| compound | space group | method | alloy formation enthalpy from the F-43m parent compounds ZnS and HgS [meV atom⁻¹] |
|---|---|---|---|
| tetragonal Hg1 S2 Zn1 | P-4m2, tetragonal | DFT (r2SCAN) | 19.09 |
| cubic Hg3 S4 Zn1 | P-43m, cubic | DFT (r2SCAN) | 11.89 |